Within DFT (PBEsol), Cu<sub>2</sub>CdSiSe<sub>2</sub>Te<sub>2</sub> (C2, monoclinic) (uniaxial strain ∥ [001]: -1%) is found to have a m<sub>e</sub>* of 0.06 m_0. Na<sub>2</sub>PdF<sub>3</sub>Cl (Amm2, orthorhombic) was studied in DFT (PBEsol), where its m<sub>e</sub>* equals 1.03 m_0. Cs2NaGaBr6 (Fm-3m) (on the lattice of Cs2NaInBr6) was studied in WC, where its m<sub>e</sub>* equals 0.32 m_0. As measured, unstrained CdS (hexagonal, P63mc) has an electron mass of 0.21 m_e. Within DFT (PBEsol), CdS (R3m) (+3% uniaxial strain along [1-100], other dimensions held) is found to have a m<sub>e</sub>* of 0.11 m_0. Within r²SCAN+rVV10, CaBr<sub>2</sub> (R-3m, rhombohedral) is found to have a m<sub>e</sub>* of 0.82 m_0. Within DFT (PBEsol), Cd<sub>4</sub>Se<sub>3</sub>Te (Cm, monoclinic) ((100) in-plane biaxial strain of +2.4%) is found to have a m<sub>e</sub>* of 0.04 m_0. C8H6O4S2W (P-1) (at 1 GPa) was studied in optB86b-vdW, where its m<sub>e</sub>* equals 2.99 m_0. Pb<sub>4</sub>Mg<sub>2</sub>Se<sub>5</sub>Te (P-3m1, trigonal) was studied in DFT (PBEsol) (remark: doubtful: the gap is so narrow that the bands may be inverted), where its m<sub>e</sub>* equals 0.21 m_0. Within DFT (PBEsol), K<sub>2</sub>SnAs<sub>2</sub> (Ibam, orthorhombic) (uniaxial strain ∥ [010]: +1.6%) is found to have a m<sub>e</sub>* of 0.16 m_0. RbAlSe<sub>2</sub>O<sub>8</sub> (P-3m1, trigonal) (external pressure of 16 GPa) was studied in PBEsol+D3, where its m<sub>e</sub>* equals 0.51 m_0. Zr<sub>3</sub>TiO<sub>8</sub> (P-43m, cubic) was studied in hybrid DFT (HSE06) (remark: doubtful), where its m<sub>e</sub>* equals 2.50 m_0. monoclinic Cu2SiS3 (Cc) was studied in hybrid DFT (HSE06), where its m<sub>e</sub>* equals 0.28 m_0. CuAsN<sub>2</sub> (I-42d, tetragonal) was studied in hybrid DFT (HSE06), where its m<sub>e</sub>* equals 0.24 m_0. Lu8O8H7F (R3m) (at 5 GPa) was studied in r²SCAN+SOC, where its m<sub>e</sub>* equals 0.86 m_0. C<sub>5</sub>H<sub>5</sub>BO<sub>4</sub> (P2<sub>1</sub>/c, monoclinic) ((001) in-plane biaxial strain of -1.2%) was studied in r²SCAN+D3(BJ)-ATM, where its m<sub>e</sub>* equals 5.11 m_0. Within WC, AgAl<sub>3</sub>P<sub>2</sub>Se<sub>2</sub> (P-4m2, tetragonal) (with the lattice vectors of AgAl<sub>3</sub>As<sub>2</sub>Se<sub>2</sub>) is found to have a m<sub>e</sub>* of 0.15 m_0. CsRbLa<sub>2</sub>O<sub>4</sub> (P-6m2, hexagonal) (uniaxially strained by -3% along [1-100], zero transverse strain) was studied in DFT (PBEsol), where its m<sub>e</sub>* equals 0.61 m_0. Experiment gives MoSe2 (P63/mmc) an electron mass of 0.8 m_e (monolayer). Within rev-vdW-DF2, MoSe<sub>2</sub> (P-6m2, hexagonal) (external pressure of 4 GPa) is found to have a m<sub>e</sub>* of 0.50 m_0. Within LDA+U, CsK<sub>2</sub>MnO<sub>4</sub> (I-42m, tetragonal) is found to have a m<sub>e</sub>* of 2.14 m_0. C<sub>9</sub>H<sub>5</sub>N (P-1, triclinic) ((001) in-plane biaxial strain of +0.75%) was studied in HSE06+D3(BJ), where its m<sub>e</sub>* equals 1.91 m_0. Within DFT (r2SCAN), Fr<sub>2</sub>NiF<sub>6</sub> (Fm-3m, cubic) ((001) in-plane biaxial strain of +0.75%) (remark: doubtful) is found to have a m<sub>e</sub>* of 5.66 m_0. ZrSO (Pnma) was studied in r²SCAN+D3(BJ) (remark: doubtful), where its m<sub>e</sub>* equals 2.91 m_0. BiSe<sub>2</sub> (C2/m, monoclinic) ((001) in-plane biaxial strain of -0.75%) was studied in r²SCAN+D3(BJ) (remark: doubtful), where its m<sub>e</sub>* equals 0.30 m_0. Within vdW-DF2, GaBN<sub>2</sub> (P-4m2, tetragonal) is found to have a m<sub>e</sub>* of 0.48 m_0.